Computed values

r2SCAN predicts that TaScBiO6 [P4_2nm, no. 102] has a states at the Fermi level per eV per atom of its element (Bi 6s) of 0.43, a states at the Fermi level per eV per atom of its element (Bi 6p) of 0.018, a states at the Fermi level per eV per atom of its element (Sc 3d) of 0.053, a states at the Fermi level per eV per atom of its element (Ta 5d) of 0.14 and a states at the Fermi level per eV per atom of its element (O 2p) of 0.17. r2SCAN predicts that La6RuIr2 [P21/c] has a states at the Fermi level per eV per atom of its element (La 5d) of 0.88, a states at the Fermi level per eV per atom of its element (La 4f) of 0.076, a states at the Fermi level per eV per atom of its element (Ru 4d) of 0.24 and a states at the Fermi level per eV per atom of its element (Ir 5d) of 0.18. r2SCAN predicts that Mg2IrPt [P4/mmm] has a states at the Fermi level per eV per atom of its element (Ir 5d) of 0.37 and a states at the Fermi level per eV per atom of its element (Pt 5d) of 0.18. r2SCAN+rVV10 gives Ag2Cs2Cl5 [P4/mmm, no. 123] a states at the Fermi level per eV per atom of its element (Ag 4d) of 0.30 and a states at the Fermi level per eV per atom of its element (Cl 3p) of 0.17. r2SCAN predicts that Co6ZnIn5 [Cmmm] has a states at the Fermi level per eV per atom of its element (Co 3d) of 0.54, a states at the Fermi level per eV per atom of its element (Zn 3d) of 0.012, a states at the Fermi level per eV per atom of its element (In 5s) of 0.011 and a states at the Fermi level per eV per atom of its element (In 5p) of 0.10. r2SCAN predicts that Pd6Ca2P3 [P-62m, no. 189] has a states at the Fermi level per eV per atom of its element (Ca 3d) of 0.16, a states at the Fermi level per eV per atom of its element (Pd 4d) of 0.18 and a states at the Fermi level per eV per atom of its element (P 3p) of 0.25. r2SCAN gives ZnCa4 [I4/mmm, no. 139] a states at the Fermi level per eV per atom of its element (Ca 3d) of 0.87 and a states at the Fermi level per eV per atom of its element (Zn 3d) of 0.007. r2SCAN predicts that InZn2Pt2PdZr3 [Amm2, no. 38] has a states at the Fermi level per eV per atom of its element (Zr 4d) of 0.86, a states at the Fermi level per eV per atom of its element (Pd 4d) of 0.17, a states at the Fermi level per eV per atom of its element (Pt 5d) of 0.17, a states at the Fermi level per eV per atom of its element (Zn 3d) of 0.009, a states at the Fermi level per eV per atom of its element (In 5s) of 0.051 and a states at the Fermi level per eV per atom of its element (In 5p) of 0.50.